Calculated properties

r²SCAN gives AgCuIn$_{2}$S$_{4}$ in I$\bar{4}$, tetragonal a root-mean-square displacement of silver along the c axis at 298 K of 0.160 Å, a root mean square atomic displacement (Ag, ⊥ c, 298 K) of 0.167 Å, a root-mean-square displacement of copper along the c axis at 298 K of 0.142 Å, a root mean square atomic displacement (Cu, ⊥ c, 298 K) of 0.142 Å, a root-mean-square displacement of indium along the c axis at 298 K of 0.108 Å and a root mean square atomic displacement (In, ⊥ c, 298 K) of 0.113 Å.
r²SCAN gives copper tungstate (CuWO$_{4}$) in P$\bar{1}$, triclinic an rms displacement of Cu along the a axis at 298 K of 0.096 Å, a root mean square displacement (RMSD) of Cu along the crystallographic b axis at 298 K of 0.078 Å, a root-mean-square displacement of copper along the c axis at 298 K of 0.077 Å, an rms displacement of W along the a axis at 298 K of 0.075 Å, a root mean square displacement (RMSD) of W along the crystallographic b axis at 298 K of 0.071 Å and a root-mean-square displacement of tungsten along the c axis at 298 K of 0.067 Å.
r²SCAN predicts that SrCa(O$_{2}$)$_{2}$ in C2, monoclinic has an rms displacement of O along the a axis at 298 K of 0.098 Å, a root mean square displacement (RMSD) of O along the crystallographic b axis at 298 K of 0.098 Å and a root-mean-square displacement of oxygen along the c axis at 298 K of 0.090 Å.
r²SCAN+U gives MnB$_{2}$S$_{4}$O$_{16}$ in P2$_{1}$/c, monoclinic an rms displacement of S along the a axis at 298 K of 0.102 Å, a root mean square displacement (RMSD) of S along the crystallographic b axis at 298 K of 0.104 Å, a root-mean-square displacement of sulfur along the c axis at 298 K of 0.101 Å, an rms displacement of O along the a axis at 298 K of 0.136 Å, a root mean square displacement (RMSD) of O along the crystallographic b axis at 298 K of 0.135 Å and a root-mean-square displacement of oxygen along the c axis at 298 K of 0.137 Å.